TeO3 (R-3c), Mn substituting for Te, 25% Mn
functional: r2SCAN+SOC
net spin moment of the cell: 0.999 μB
largest spin moment on one atom: 2.232 μB
largest orbital moment on one atom, in size: 0.023 μB